Simulation summary

At the r²SCAN+rVV10 level, aluminum oxyhydroxide (AlO(OH)) (Cmc2$_{1}$) shows an Al 3p orbital occupancy per atom of 0.7, a centroid of the occupied Al 3p PDOS (E$_{VBM}$ = 0) of -4.00 eV, an O 2p orbital occupancy per atom of 5.1, a centroid of the occupied O 2p PDOS (E$_{VBM}$ = 0) of -3.00 eV, a H 1s orbital occupancy per atom of 0.4 and a centroid of the occupied H 1s PDOS (E$_{VBM}$ = 0) of -6.43 eV. At the DFT (r2SCAN) level, NiCoPd$_{2}$Te$_{6}$ (R3) shows a Ni 3d orbital occupancy per atom of 8.8, an occupied Ni 3d band center relative to the Fermi level of -2.42 eV, a Co 3d orbital occupancy per atom of 7.9, an occupied Co 3d band center relative to the Fermi level of -1.91 eV, a Pd 4d orbital occupancy per atom of 9.2 and an occupied Pd 4d band center relative to the Fermi level of -3.80 eV. According to DFT (r2SCAN), Y$_{2}$ScIrGa$_{3}$Ge$_{2}$ (Amm2) has a Ga 4s orbital occupancy per atom of 1.1, an occupied Ga 4s band center relative to the Fermi level of -7.42 eV, a Ga 4p orbital occupancy per atom of 2.2, an occupied Ga 4p band center relative to the Fermi level of -4.06 eV, a Ge 4s orbital occupancy per atom of 1.3 and an occupied Ge 4s band center relative to the Fermi level of -9.30 eV. According to r²SCAN+rVV10, POCl$_{3}$ (Pnma) has a P 3p orbital occupancy per atom of 1.4, a centroid of the occupied P 3p PDOS (E$_{VBM}$ = 0) of -4.59 eV, an O 2p orbital occupancy per atom of 4.9, a centroid of the occupied O 2p PDOS (E$_{VBM}$ = 0) of -1.57 eV, a Cl 3p orbital occupancy per atom of 5.2 and a centroid of the occupied Cl 3p PDOS (E$_{VBM}$ = 0) of -1.95 eV. According to DFT (r2SCAN), Ca$_{2}$Ru$_{2}$Ga$_{2}$C (C2/m) has a C 2p orbital occupancy per atom of 3.1 and an occupied C 2p band center relative to the Fermi level of -4.10 eV. According to r²SCAN+rVV10, C$_{8}$H$_{10}$N$_{2}$OS (P$\bar{1}$) has a N 2p orbital occupancy per atom of 3.9, a centroid of the occupied N 2p PDOS (E$_{VBM}$ = 0) of -6.15 eV, a S 3p orbital occupancy per atom of 4.5 and a centroid of the occupied S 3p PDOS (E$_{VBM}$ = 0) of -1.46 eV. According to DFT (r2SCAN), Y$_{10}$NiZn$_{3}$ (P6$_{3}$/mmc) has an Y 4d orbital occupancy per atom of 2.2, an occupied Y 4d band center relative to the Fermi level of -1.23 eV, a Ni 3d orbital occupancy per atom of 8.8, an occupied Ni 3d band center relative to the Fermi level of -2.41 eV, a Zn 3d orbital occupancy per atom of 9.9 and an occupied Zn 3d band center relative to the Fermi level of -6.98 eV. At the r²SCAN+rVV10 level, Cs$_{2}$AuHgCl (P4/nmm) shows a Cs 5p orbital occupancy per atom of 6.0, a centroid of the occupied Cs 5p PDOS (E$_{VBM}$ = 0) of -9.69 eV, an Au 5d orbital occupancy per atom of 9.9, a centroid of the occupied Au 5d PDOS (E$_{VBM}$ = 0) of -3.40 eV, a Hg 5d orbital occupancy per atom of 10 and a centroid of the occupied Hg 5d PDOS (E$_{VBM}$ = 0) of -7.03 eV.